Computed values

| Crystal | Symmetry | System | lab value | Functional | Specific surface energy [J/m2] |
|---|---|---|---|---|---|
| Sc5 Se5 Si1 | C2/m | (010) slab, Sc5 Se5 Si1 termination above Sc5 Se5 Si1 | - | r²SCAN | 0.54 |
| W3O7(PO4) | P212121 | (001) surface, ending in O over WO, O, O and WO | - | r²SCAN | 0.75 |
| F10 Rb1 Sm3 | Fm3̄m | (111) slab, 3 F termination above 3 F and RbSm₃ | - | r²SCAN | 0.43 |
| ordered CdTe₀.₅Se₀.₅ | R3m | (112̄0) slab, Cd₂TeSe termination above Cd₂TeSe | - | r2SCAN+rVV10 | 0.38 |
| Co1 Si2 Sm1 | Cmcm | (001) slab, Co1 Si2 Sm1 termination above Co1 Si2 Sm1 | - | r²SCAN | 1.55 |
| Ti5TaC6 | C2/m | (10-1) surface, ending in Ti5TaC6 over Ti5TaC6 | - | r²SCAN | 1.72 |
| eta-Mn₃N₂ | - | (112) slab, MnN termination above Mn | - | r²SCAN | 1.54 |
| theta-Al₂O₃ | - | (100) slab, O termination above AlO | Al2O3 (phase not stated): mean surface energy 0.9 J/m² | r²SCAN | 0.81 |
| T1-Mo₅Si₃ | - | (101) slab, Mo termination above Si | - | r²SCAN | 2.44 |
| BaPtGe | P213 | (100) surface, ending in Ge over Ba | - | r²SCAN | 0.99 |
| Na2 O8 P1 Tm1 W1 | Ibca | (011) slab, Na termination above Tm | - | r²SCAN | 0.71 |
| marinite Li₂Mn(SO₄)₂ | - | (011) slab, O termination above Li, O, S and O | - | r2SCAN+U | 0.40 |
| 1T-HfSe₂ | - | (0001) slab, Se termination above Hf | - | r2SCAN+rVV10 | 0.16 |
| Hägg carbide (Fe₅C₂) | - | (100) slab, half a plane of Fe termination above Fe and C | - | r²SCAN | 2.10 |
| SrAu2 | Imma | (001) surface, ending in 2 Au over Sr | - | r²SCAN | 0.83 |
| EuF2 | Fm-3m | (110) surface, ending in half a plane of EuF2 over EuF2 | - | r²SCAN | 0.55 |